Simulation summary

Co1 Si2 Ta1 in Pbam | r2SCAN | volume: 12.9 Å³ per atom